Computed values

With PBE0-D3(BJ)//ωB97X-D3(BJ), we obtain for the gas-phase ion-pair process e⁻ + Mo(O2CH)3 → Mo(O2CH)2⁺ + O2CH⁻ + e⁻ (remark: not checked against measurements) a reaction threshold energy from thermochemistry at 0 K of 8.53 eV. With CCSD(T)//ωB97X-D3(BJ), we obtain for the gas-phase dissociative electron attachment e⁻ + Ir(CO)2(NO) → Ir(CO)2⁻ + NO (remark: not checked against measurements; some of this molecule's thresholds have a large triples correction) a reaction threshold energy from thermochemistry at 0 K of -0.05 eV. With r2SCAN-D4//ωB97X-D3(BJ), we obtain for the gas-phase dissociative ionization e⁻ + InMePh → InPh + CH3⁺ + 2 e⁻ (remark: not checked against measurements) a reaction threshold energy from thermochemistry at 0 K of 11.20 eV. With B2GP-PLYP-D3(BJ)//ωB97X-D3(BJ), we obtain for the gas-phase dissociative electron attachment e⁻ + Mg(OH)(OiPr) → Mg(OH)⁻ + OiPr (remark: not checked against measurements) a reaction threshold energy from thermochemistry at 0 K of 3.07 eV. Calculations on the gas-phase reaction e + C3H6 → CH3⁺ + C2H3 + 2e (parent molecule: propene) with PBE0-D3(BJ)//ωB97X-D3(BJ) yield a reaction threshold energy from thermochemistry at 0 K of 14.23 eV. Calculations on the gas-phase dissociative ionization e⁻ + Ru(acac)(CO)2 → Ru(CO)2⁺ + acac + 2 e⁻ (acac: acetylacetonato) with PBE0-D3(BJ)//ωB97X-D3(BJ) (remark: not checked against measurements) yield a reaction threshold energy from thermochemistry at 0 K of 11.80 eV. With PBE0-D3(BJ)//ωB97X-D3(BJ), we obtain for the gas-phase electron–CF3O collision process yielding the COF2⁺ fragment ion, a neutral F atom and 2 free electrons (parent molecule: trifluoromethoxy radical) (remark: not checked against measurements) a reaction threshold energy from thermochemistry at 0 K of 13.84 eV. Calculations on the gas-phase dissociative electron attachment e⁻ + RuCpH(CO)2 → RuCpH(CO)⁻ + CO with PBE0-D3(BJ)//ωB97X-D3(BJ) (remark: not checked against measurements) yield a reaction threshold energy from thermochemistry at 0 K of 1.16 eV. Calculations on the gas-phase dissociative ionization e⁻ + InH(NEt2) → InH⁺ + NEt2 + 2 e⁻ with r2SCAN-D4//ωB97X-D3(BJ) (remark: not checked against measurements) yield a reaction threshold energy from thermochemistry at 0 K of 8.96 eV. Calculations on the gas-phase dissociative electron attachment e⁻ + GaMe2(OiPr) → GaMe2⁻ + OiPr with PBE0-D3(BJ)//ωB97X-D3(BJ) (remark: not checked against measurements) yield a reaction threshold energy from thermochemistry at 0 K of 3.06 eV. With CCSD(T)//ωB97X-D3(BJ), we obtain for the gas-phase electron–SbHBr2 collision process yielding the SbHBr⁺ fragment ion, a neutral Br atom and 2 free electrons (remark: not checked against measurements) a reaction threshold energy from thermochemistry at 0 K of 10.96 eV. Calculations on the gas-phase ion-pair formation e⁻ + Ru(allyl)I(CO)2 → Ru(allyl)I(CO)⁻ + CO⁺ + e⁻ with r2SCAN-D4//ωB97X-D3(BJ) (remark: not checked against measurements) yield a reaction threshold energy from thermochemistry at 0 K of 13.52 eV. Calculations on GeFI2⁻ formation by electron attachment to gas-phase GeF2I2 with loss of a neutral fluorine atom with CCSD(T)//ωB97X-D3(BJ) (remark: not checked against measurements) yield a reaction threshold energy from thermochemistry at 0 K of 1.27 eV. Calculations on the gas-phase dissociative electron attachment e⁻ + BMe2Br → BMeBr + CH3⁻ with CCSD(T)//ωB97X-D3(BJ) (remark: not checked against measurements) yield a reaction threshold energy from thermochemistry at 0 K of 4.38 eV. Calculations on the gas-phase dissociative ionization e⁻ + GaCpMe2 → GaCpMe⁺ + CH3 + 2 e⁻ with ωB97M-V//ωB97X-D3(BJ) (remark: not checked against measurements) yield a reaction threshold energy from thermochemistry at 0 K of 8.44 eV. With B2GP-PLYP-D3(BJ)//ωB97X-D3(BJ), we obtain for the gas-phase electron–MoO2Cl2(AsH3) collision process yielding the MoOCl2(AsH3)⁺ fragment ion, a neutral O atom and 2 free electrons (remark: not checked against measurements) a reaction threshold energy from thermochemistry at 0 K of 13.23 eV. With B2GP-PLYP-D3(BJ)//ωB97X-D3(BJ), we obtain for the gas-phase dissociative ionization e⁻ + Co(OMe) → Co⁺ + OCH3 + 2 e⁻ (remark: not checked against measurements; a ground state's spin is unsure) a reaction threshold energy from thermochemistry at 0 K of 10.00 eV. Calculations on the gas-phase dissociative electron attachment e⁻ + Hdmap → (CH3)2NCH2CHCH3 + OH⁻ (parent molecule: 1-dimethylamino-2-propanol) with r2SCAN-D4//ωB97X-D3(BJ) (remark: not checked against measurements) yield a reaction threshold energy from thermochemistry at 0 K of 2.21 eV. Calculations on the gas-phase ion-pair formation e⁻ + HNEtMe → NEtMe⁺ (rearranged) + H⁻ + e⁻ (parent molecule: ethylmethylamine) with B2GP-PLYP-D3(BJ)//ωB97X-D3(BJ) (remark: not checked against measurements) yield a reaction threshold energy from thermochemistry at 0 K of 8.52 eV. With CCSD(T)//ωB97X-D3(BJ), we obtain for the gas-phase dissociative ionization e⁻ + CF3OCF=CF2 → CF3O⁺ (much stretched) + C2F3 + 2 e⁻ (parent molecule: perfluoro(methyl vinyl ether)) (remark: DFT may falsely share the charge between the ion's pieces) a reaction threshold energy from thermochemistry at 0 K of 17.62 eV. Calculations on the gas-phase dissociative ionization e⁻ + SiMeEt → SiMe⁺ + C2H5 + 2 e⁻ with B2GP-PLYP-D3(BJ)//ωB97X-D3(BJ) (remark: not checked against measurements) yield a reaction threshold energy from thermochemistry at 0 K of 9.86 eV. With B2GP-PLYP-D3(BJ)//ωB97X-D3(BJ), we obtain for the gas-phase electron–CHFCl collision process yielding the CHCl⁺ fragment ion, a neutral F atom and 2 free electrons (remark: not checked against measurements) a reaction threshold energy from thermochemistry at 0 K of 13.87 eV. Calculations on the gas-phase electron–CHF2OCH3 collision process yielding the CHF2OCH2⁺ fragment ion, a neutral H atom and 2 free electrons (parent molecule: difluoromethyl methyl ether) with PBE0-D3(BJ)//ωB97X-D3(BJ) yield a reaction threshold energy from thermochemistry at 0 K of 11.93 eV. Calculations on dissociative electron attachment to gas-phase MnCl(CO)3 producing MnCl(CO)2⁻ and CO with r2SCAN-D4//ωB97X-D3(BJ) (remark: not checked against measurements; the double hybrid and the other functionals disagree; a ground state's spin is unsure) yield a reaction threshold energy from thermochemistry at 0 K of -0.38 eV. With r2SCAN-D4//ωB97X-D3(BJ), we obtain for the gas-phase dissociative ionization e⁻ + TiCl4(OMe2) → TiCl4 + Me2O⁺ + 2 e⁻ (remark: not checked against measurements) a reaction threshold energy from thermochemistry at 0 K of 9.85 eV. With ωB97M-V//ωB97X-D3(BJ), we obtain for the gas-phase ion-pair formation e⁻ + GeH2MeCl → GeH2Cl⁻ + CH3⁺ + e⁻ (remark: not checked against measurements) a reaction threshold energy from thermochemistry at 0 K of 10.77 eV. Calculations on the gas-phase dissociative ionization e⁻ + InMeCl → InMe + Cl⁺ + 2 e⁻ with r2SCAN-D4//ωB97X-D3(BJ) (remark: not checked against measurements) yield a reaction threshold energy from thermochemistry at 0 K of 16.01 eV. Calculations on the gas-phase dissociative electron attachment e⁻ + SH(NMe2) → S(NMe2)⁻ + H with PBE0-D3(BJ)//ωB97X-D3(BJ) (remark: not checked against measurements) yield a reaction threshold energy from thermochemistry at 0 K of 1.75 eV. With B2GP-PLYP-D3(BJ)//ωB97X-D3(BJ), we obtain for the gas-phase DEA reaction CH2CHO + e⁻ → C2H3 + O⁻ (parent molecule: vinoxy radical) (remark: not checked against measurements) a reaction threshold energy from thermochemistry at 0 K of 4.00 eV. With ωB97M-V//ωB97X-D3(BJ), we obtain for the gas-phase ion-pair formation e⁻ + WO(NMe2)2 → WO(NMe2)⁺ + NMe2⁻ + e⁻ (remark: not checked against measurements; a ground state's spin is unsure; spin-contaminated) a reaction threshold energy from thermochemistry at 0 K of 10.93 eV. Calculations on dissociative electron attachment to gas-phase GaH2(PH3) producing GaH2⁻ and PH3 with r2SCAN-D4//ωB97X-D3(BJ) (remark: not checked against measurements) yield a reaction threshold energy from thermochemistry at 0 K of -0.51 eV. With r2SCAN-D4//ωB97X-D3(BJ), we obtain for the gas-phase dissociative ionization e⁻ + BCl(OEt) → B(OEt) + Cl⁺ + 2 e⁻ (remark: not checked against measurements) a reaction threshold energy from thermochemistry at 0 K of 16.57 eV.